First-principles data

[r2SCAN meta-GGA] a-InGaZnO₄ cooled at a rate of 270 × 10¹² K/s, In atom (bonded to 5 O; 2.97 Å from the defect) at an O vacancy holding one H (charge -1; as H on metal; the missing O was bonded to 2 In and 2 Ga; nearest metals Ga at 2.1 Å, In at 2.4 Å, Ga at 2.4 Å, In at 2.8 Å and In at 3.2 Å) (remark: such values missed their lab check, which had only other elements; a learned potential made the glass; it may ionize in a larger cell; metals trap two of the electrons, and in HSE06 such forms are almost never as stable as charge +1; includes a lasting rearrangement of the glass): ¹¹⁵In nuclear quadrupole coupling constant (C_Q) = 223 MHz, asymmetry parameter η of the electric field gradient tensor = 0.84
[PBE0-D3(BJ)//ωB97X-D3(BJ)] dissociative (e,2e) reaction of gas-phase BFBr leading to neutral BBr and the F⁺ ion (remark: not checked against measurements): minimum energy thermochemically required for the reaction at 0 K = 23.09 eV
[rev-vdW-DF2] NH adlayer on the Ir(211) surface, surface cell area 1.09 nm²: average formation energy per adsorbate at a coverage of 14.6 nm⁻², relative to gas-phase NH₃ and H₂ = 0.67 eV, average formation energy per adsorbate at a coverage of 16.4 nm⁻², relative to gas-phase NH₃ and H₂ = 0.78 eV
[r²SCAN + T-matrix and Boltzmann transport] zinc-blende GaAs, zirconium dopant on a gallium site, N_defect = 1e20 cm^-3, charge state +1, free-carrier scattering omitted (remark: this method missed its lab check on dopants that give free carriers; the defect's scattering is probably a little low): lattice thermal conductivity (LTC) at T = 200 K = 33.0 W/(m K), lattice thermal conductivity (LTC) at T = 400 K = 19.1 W/(m K), lattice thermal conductivity (LTC) at T = 600 K = 13.4 W/(m K)